DFT results

We ran DFT-r2SCAN on RbKPdBr4 (Pmmm) (at 1.5 GPa) and found that its calculated electronic band gap is 1.38 eV.

We ran DFT-r2SCAN on ordered Ga0.75Al0.25P (No. 115) (biaxially strained by +1.5% in the (001) plane, cell otherwise fixed) and found that its calculated electronic band gap is 1.80 eV.